According to PET-OMat-S (machine-learned potential), the (11-20) surface of Sc2SbTe (space group P63/mmc) (6.1 Å film) has a surface energy of 0.89 J/m2.

According to BLYP, a Ge atom occupying a P lattice site (Ge(P)) in tetragonal AgIn3P2Te2 (space group P-4m2) (doped with 25% germanium) has a calculated gap between filled and empty levels of 0.000 eV.